cubic NaPb2S6I [Fm-3m]
functional: DFT (PBE)
near-Fermi-level density of states (DOS, window half-width ≈ 0.2 eV): 0.865 states/eV per atom

CuVSSe [Pmm2]
functional: LAK
near-Fermi-level density of states (DOS, window half-width ≈ 0.2 eV): 0.174 states/eV per atom
average vF: 2.987 10⁵ m/s
spin polarization near the Fermi level: 100 %
maximum local spin moment: 1.995 Bohr magnetons